Ti₄SnPN₂ [P6̄m2] was studied in vdW-DF3-opt2 (remark: doubtful: it includes the strain energy of another functional's geometry), where its formation energy equals -1.41 eV per atom.
Within DFT-PBEsol, the (100) surface of FeCo2Pt [I-4m2] (3.6 Å film) is found to have a net magnetic moment of 1.78 μB per atom.
The point defect Pb_Hf in HfZr₃N₄ [P6̄m2] (1 in every 4 substituted) was studied in hybrid DFT (HSE06), where its density of states within about 0.4 eV of the Fermi level equals 0.212 states/eV per atom.
The point defect Liᵢ× in RaSnF₆ [R3̄] (supercell of 24 atoms) was studied in rev-vdW-DF2, where its calculated widest gap near the Fermi level equals 3.708 eV and its calculated gap between filled and empty levels equals 0.048 eV.
Within rev-vdW-DF2, a two-dimensional structure of VSnS₂Se₂ [Pm] (1 ML) is found to have a density of states within about 0.2 eV of the Fermi level of 0.457 states/eV per atom, a spin polarisation near the Fermi level of 45.29 % and a largest spin moment on one atom of 0.786 μB.
Within hybrid DFT (HSE06), Pd substituting for Au (5-fold site) in Sr2Au3Ga4Bi [C222] (1 in 9) is found to have a substitution energy of -0.53 eV.
Within PET-OMat-S (machine-learned potential), the point defect W_Sb in Y₈Sb₃Te₄S [R3̄m] (1 in every 6 substituted) is found to have a substitution energy of 5.35 eV.
Within mBJ, the point defect Te_Al in Al₂O₃ [Pbcn] (doped with 12.5% tellurium) is found to have a net spin moment of the cell of 1 μB and a largest spin moment on one atom of 0.521 μB.
Within PET-OMat-S+D3(BJ) (machine-learned potential), a sheet of Sn3Se2S4 [P-1] (1 layer) is found to have a cleavage energy of 0.32 J/m².
Within DFT (r2SCAN), the point defect Sc_Ba× in Ba₂ScPbO₆ [Fm3̄m] (supercell of 30 atoms) is found to have a density of states within about 0.4 eV of the Fermi level of 0.704 states/eV per atom.
The (110) surface of TiCoNiGa [F-43m] (4.1 Å film) was studied in DFT-PBEsol, where its net magnetic moment equals 0.00 μB per atom.
Within DFT (r2SCAN), the point defect Ga_In in K₂TlInO₄ [P2/m] (1 in every 4 substituted) is found to have a lattice constant a of 5.807 Å, a lattice constant b of 3.342 Å, a lattice constant c of 6.395 Å, a mean distance from the doped site to its 6 nearest neighbours of 2.088 Å and a change in volume per atom of -1.972 %.